Simulation summary

V2Ni5Pd [I4/mmm] by DFT (LDA) (remark: doubtful: it includes the strain energy of another functional's geometry) -> energy relative to the composition-weighted average of VPd3 and VNi3 in their Pm-3m forms 39.26 meV per atom